* gas-phase dissociative electron attachment e⁻ + MoOCl(OMe) → MoO(OMe)⁻ + Cl: PBE0-D3(BJ)//ωB97X-D3(BJ) (remark: not checked against measurements) thermodynamic threshold energy at 0 K 3.50 eV
* gas-phase dissociative electron attachment e⁻ + GeCl2(NHMe2) → GeCl(NHMe2) + Cl⁻: r2SCAN-D4//ωB97X-D3(BJ) (remark: not checked against measurements) thermodynamic threshold energy at 0 K 0.61 eV
* gas-phase dissociative electron attachment e⁻ + ZnEt(CF3) → Zn(CF3)⁻ + C2H5: B2GP-PLYP-D3(BJ)//ωB97X-D3(BJ) (remark: not checked against measurements) thermodynamic threshold energy at 0 K 1.12 eV
* Br-loss channel forming SiHCl2⁻ in DEA to gaseous SiHCl2Br: PBE0-D3(BJ)//ωB97X-D3(BJ) (remark: not checked against measurements) thermodynamic threshold energy at 0 K 1.67 eV
* the gas-phase dissociative electron attachment e⁻ + InH3(PH3) → InH2(PH3) + H⁻: ωB97M-V//ωB97X-D3(BJ) (remark: not checked against measurements) thermodynamic threshold energy at 0 K 2.37 eV
* dipolar dissociation (DD) channel e⁻ + CoCl2(AsH3) → Cl⁻ + [CoCl(AsH3)]⁺ + e⁻ (gas phase): CCSD(T)//ωB97X-D3(BJ) (remark: not checked against measurements) thermodynamic threshold energy at 0 K 7.59 eV
* dissociative electron capture by gaseous As2H4 to give AsH2AsH + H⁻, parent molecule: diarsane: CCSD(T)//ωB97X-D3(BJ) (remark: not checked against measurements) thermodynamic threshold energy at 0 K 2.33 eV
* dissociative electron capture by gaseous C2H to give CH + C⁻, parent molecule: ethynyl radical: ωB97M-V//ωB97X-D3(BJ) (remark: not checked against measurements) thermodynamic threshold energy at 0 K 6.13 eV
* e + GaCl2(OH2) → Cl + GaCl(OH2)+ + 2e (dissociative ionization, gas phase): r2SCAN-D4//ωB97X-D3(BJ) (remark: not checked against measurements) thermodynamic threshold energy at 0 K 11.05 eV
* dissociative ionization of gaseous GeFCl into GeF + Cl⁺ + 2 e⁻ by electron impact: CCSD(T)//ωB97X-D3(BJ) (remark: not checked against measurements) thermodynamic threshold energy at 0 K 17.09 eV
* gas-phase ion-pair dissociation e⁻ + (SiF3)2O → SiF3OSiF2⁺ (rearranged) + F⁻ + e⁻, parent molecule: hexafluorodisiloxane: r2SCAN-D4//ωB97X-D3(BJ) (remark: not checked against measurements) thermodynamic threshold energy at 0 K 12.00 eV
* the gas-phase ion-pair formation e⁻ + Mo(NtBu)2(OH) → Mo(NtBu)(OH)⁻ + NtBu⁺ (rearranged) + e⁻: ωB97M-V//ωB97X-D3(BJ) (remark: not checked against measurements) thermodynamic threshold energy at 0 K 9.38 eV
* the gas-phase dissociative ionization e⁻ + GaH3(SMe2) → GaH3⁺ (as loosely held pieces) + Me2S + 2 e⁻: ωB97M-V//ωB97X-D3(BJ) (remark: not checked against measurements) thermodynamic threshold energy at 0 K 10.96 eV
* the gas-phase dissociative ionization e⁻ + AgCl(N2) → AgCl + N2⁺ + 2 e⁻: PBE0-D3(BJ)//ωB97X-D3(BJ) (remark: not checked against measurements) thermodynamic threshold energy at 0 K 16.27 eV
* gas-phase dissociative ionization e⁻ + Ti(OEt)2 → Ti(OEt) + OEt⁺ (rearranged) + 2 e⁻: r2SCAN-D4//ωB97X-D3(BJ) (remark: not checked against measurements; a ground state's spin is unsure) thermodynamic threshold energy at 0 K 11.24 eV
* gas-phase ion-pair formation e⁻ + InH3(NMe3) → InH2(NMe3)⁺ + H⁻ + e⁻: ωB97M-V//ωB97X-D3(BJ) (remark: not checked against measurements) thermodynamic threshold energy at 0 K 7.85 eV
* dissociative ionization of gaseous YH2 into YH + H⁺ + 2 e⁻ by electron impact: B2GP-PLYP-D3(BJ)//ωB97X-D3(BJ) (remark: not checked against measurements) thermodynamic threshold energy at 0 K 16.09 eV
* gas-phase dissociative ionization e⁻ + Pt(acac)2 → Pt(acac)⁺ + acac + 2 e⁻, acac: acetylacetonato: ωB97M-V//ωB97X-D3(BJ) (remark: not checked against measurements) thermodynamic threshold energy at 0 K 11.80 eV
* gas-phase dissociative ionization e⁻ + acac → CH3C(O)CHCO⁺ + CH3 + 2 e⁻, parent molecule: the neutral radical of the acetylacetonato ligand: CCSD(T)//ωB97X-D3(BJ) (remark: not checked against measurements) thermodynamic threshold energy at 0 K 10.83 eV
* the gas-phase dissociative electron attachment e⁻ + MoH(CO)2 → Mo(CO)2⁻ + H: B2GP-PLYP-D3(BJ)//ωB97X-D3(BJ) (remark: not checked against measurements) thermodynamic threshold energy at 0 K 1.38 eV
* F-loss channel forming InBr⁻ in DEA to gaseous InFBr: B2GP-PLYP-D3(BJ)//ωB97X-D3(BJ) (remark: not checked against measurements) thermodynamic threshold energy at 0 K 2.16 eV
* gas-phase dissociative ionization e⁻ + Zn(OH)(Me-amd) → Zn(Me-amd)⁺ + OH + 2 e⁻, Me-amd: N,N'-dimethylacetamidinato: r2SCAN-D4//ωB97X-D3(BJ) (remark: not checked against measurements) thermodynamic threshold energy at 0 K 10.78 eV
* dissociative ionization of gaseous InCl2(NiPr2) into InCl(NiPr2) + Cl⁺ + 2 e⁻ by electron impact: r2SCAN-D4//ωB97X-D3(BJ) (remark: not checked against measurements) thermodynamic threshold energy at 0 K 16.65 eV
* gas-phase dissociative electron attachment e⁻ + nPrCOOH → CH3CH2CH2CO2 + H⁻, parent molecule: butyric acid: B2GP-PLYP-D3(BJ)//ωB97X-D3(BJ) (remark: not checked against measurements) thermodynamic threshold energy at 0 K 4.07 eV
* gas-phase dissociative ionization e⁻ + HfCl(NMe2)3 → HfCl(NMe2)2 + NMe2⁺ + 2 e⁻: r2SCAN-D4//ωB97X-D3(BJ) (remark: not checked against measurements; a ground state's spin is unsure; the ion is taken intact, though it has a lower isomer) thermodynamic threshold energy at 0 K 12.57 eV
* gas-phase ion-pair formation e⁻ + SiH3(iPr-amd) → SiH2(iPr-amd)⁺ + H⁻ + e⁻, iPr-amd: N,N'-diisopropylacetamidinato: r2SCAN-D4//ωB97X-D3(BJ) (remark: not checked against measurements) thermodynamic threshold energy at 0 K 7.20 eV
* the gas-phase dissociative electron attachment e⁻ + YCl2(OEt) → YCl2 + OEt⁻: r2SCAN-D4//ωB97X-D3(BJ) (remark: not checked against measurements) thermodynamic threshold energy at 0 K 3.35 eV
* OH⁻ formation from gaseous Os(OH)2 by electron-induced ion-pair dissociation, leaving Os(OH)⁺: PBE0-D3(BJ)//ωB97X-D3(BJ) (remark: not checked against measurements; a ground state's spin is unsure) thermodynamic threshold energy at 0 K 10.95 eV
* the gas-phase ion-pair formation e⁻ + GaCl3(PMe3) → GaCl2(PMe3)⁺ + Cl⁻ + e⁻: PBE0-D3(BJ)//ωB97X-D3(BJ) (remark: not checked against measurements) thermodynamic threshold energy at 0 K 6.87 eV
* the gas-phase dissociative ionization e⁻ + HfCl3(NMe2) → HfCl3⁺ + NMe2 + 2 e⁻: PBE0-D3(BJ)//ωB97X-D3(BJ) (remark: not checked against measurements) thermodynamic threshold energy at 0 K 11.85 eV
* H-loss channel forming H2NO⁻ in DEA to gaseous NH2OH, parent molecule: hydroxylamine: CCSD(T)//ωB97X-D3(BJ) (remark: not checked against measurements) thermodynamic threshold energy at 0 K 3.05 eV
* gas-phase dissociative electron attachment e⁻ + SiHMe(OEt)2 → SiHMe(OEt) + OEt⁻: PBE0-D3(BJ)//ωB97X-D3(BJ) (remark: not checked against measurements) thermodynamic threshold energy at 0 K 3.31 eV